surface reaction AlClF$_2$_ads → AlClF_ads + F_ads on RuAl(110), Al/Ru termination by rev-vdW-DF2 (remark: this method puts whole depositions too far uphill) -> reaction energy (each species adsorbed separately) 0.56 eV
freestanding (001)-oriented tetragonal Hf$_{0.5}$Zr$_{0.5}$O$_2$ (P42/nmc) thin film with a thickness of 6 cation layers, indexed with a = 3.6 Å, b = 3.6 Å, c = 5.2 Å, alternating Hf/Zr layers, coverage of 2 HF per 26 Å² surface cell on each side by PBEsol on r2SCAN+rVV10 geometries (remark: not checked against measurements; the bare film is only metastable; it may have no barrier to the lower form; only metastable) -> energy change from the bare film (per HF taken up, negative if favorable) -1.557 eV
AlN (P6$_3$mc, no. 186), Ge_Al at a c-type screw threading dislocation, b = [0001], line direction [0001], lowest-energy core found, one defect every 10.0 Å along the line by HSE06 on r2SCAN geometries (remark: not checked against measurements) -> most stable charge state (at the core, Fermi level at mid-gap) 1 e, most stable charge state (in the bulk, Fermi level at mid-gap) 1 e, transition level above the bulk valence band (+1/-1, at the core) 2.88 eV, transition level above the bulk valence band (+1/-1, in the bulk) 4.76 eV
p(2×2) asymmetric-dimer reconstruction of clean Ge(100), C atom (bonded to 3 C) of intact adsorbed Ru(EtCp)2, coverage = 0.78/nm2 by HSE06 ΔSCF on r2SCAN+rVV10 geometries (remark: its lab check passed, but had no case like this; partly dissociated, with a bond stretched by over 18%; less sure, as electrons probably drifted into a level that the hole pulls down) -> core-level C 1s binding energy (from the vacuum level of the adsorbate-free surface, calibrated to one measured line) 289.48 eV
amorphous In-Ga-Zn oxide (In:Ga:Zn = 2:3:1), In atom (bonded to 5 O; 3.87 Å from the defect) at an O vacancy holding one H (charge -1; as H on metal; the missing O was bonded to 2 In, 1 Ga and 1 Zn; nearest metals In at 2.1 Å, Zn at 2.1 Å, Ga at 2.3 Å, In at 2.9 Å and Ga at 3.4 Å) by HSE06 on r2SCAN geometries (remark: such values missed their lab check, which had only other elements; a learned potential made the glass; it may ionize in a larger cell; metals trap two of the electrons, and in HSE06 such forms are almost never as stable as charge +1) -> quadrupole coupling C_Q of ¹¹⁵In 204 MHz
amorphous mixed oxide of indium, gallium and zinc in the atomic proportions 4:1:1, O atom (bonded to 4 In at 2.07 to 2.37 Å), quenched sample no. 7, free of defects by LAK on r2SCAN geometries (remark: such values missed their lab check; a learned potential made the glass) -> quadrupole coupling C_Q of ¹⁷O 2.76 MHz
elementary step Co(CH$_2$CHCH$_2$)(CO)$_3$* + O* → Co(CH$_2$CHCH$_2$)(CO)$_2$* + CO$_2$* on Co(0001) by RPBE//rev-vdW-DF2 (remark: a ligand is bound by another atom than usual; the saddle is only one stage's, and another may be higher; DFT didn't follow the whole path) -> activation barrier from the separately adsorbed reactants 1.43 eV
amorphous In-Ga oxide (In:Ga = 2:1), 14 O atoms (those within 4 Å of the defect) at an O vacancy holding one H (charge +1; as H on metal; the missing O was bonded to 2 In and 1 Ga; nearest metals In at 1.9 Å, Ga at 2.0 Å, In at 2.5 Å, In at 3.4 Å and In at 3.4 Å) by r²SCAN (remark: not checked against measurements; a learned potential made the glass; without the cell's charged background, about 0.2 eV higher per unit of positive charge) -> mean initial-state O 1s binding-energy shift (relative to the same atoms without the defect) 0.15 eV
the reaction CH3NH2* → CH3NH* + H* on Si-terminated Mo5Si3(110) by r2SCAN+rVV10//rev-vdW-DF2 (remark: the same calculation in rev-vdW-DF2 missed its lab check) -> activation barrier from the adsorbed reactant 0.84 eV, energy of the transition state relative to the gas-phase reactant -0.34 eV
third transition state in the aqueous cleavage of the Ta-N bond of TaO(OH)2-NHTaO(OH)2 (a cluster model of the oxidised surface of a nitride of Ta) by H2O2 (keeping its O-O bond), 3 further explicit waters, etchant at 1 mol/L, a path on which the metal first binds the new group; at this point: Ta-N breaks by B3LYP-D4/C-PCM -> Ta-N distance (bond to the leaving group) 3.029 Å, magnitude of the imaginary frequency 87 cm-1
monoclinic ZrO2 (P21/c), F on O's site next to N on O's site, charge -1, spin 1/2, on the O site with 4 Zr at a mean 2.21 Å and the O site with 3 Zr at a mean 2.09 Å, about C1 symmetry, nucleus: F with 3 Zr at 2.18 to 2.31 Å, part of the defect, 2.18 Å from the atom with the most spin by DD-PBE0 on HSE06 geometries -> isotropic ¹⁹F hyperfine coupling a 9.57 MHz, axial ¹⁹F hyperfine coupling b (A∥ = a + 2b) 7.13 MHz, net spin on the atom (in its Voronoi cell) 0.011 electrons
zinc-blende GaAs (F-43m), As on Ga's site next to C on As's site, in its lowest form at each charge by HSE06 -> change in formation energy at a hydrostatic volume change of -1.5% (charge 0) -149 meV, change in formation energy at a hydrostatic volume change of +1.5% (charge 0) 142 meV, change in formation energy at -2% biaxial strain in the (001) plane in the most favourable orientation (charge 0) -245 meV, change in formation energy at +2% biaxial strain in the (001) plane in the most favourable orientation (charge 0) 201 meV, change in formation energy at -1% strain under uniaxial stress along [110] in the most favourable orientation (charge 0) -63 meV, change in formation energy at +1% strain under uniaxial stress along [110] in the most favourable orientation (charge 0) 49 meV